DFT results

| formula | symmetry | theory | remark | energy of formation [eV/atom] |
|---|---|---|---|---|
| HgMg3TeSe3 | Amm2 | r2SCAN+SOC | doubtful: it includes the strain energy of another functional's geometry | -1.08 |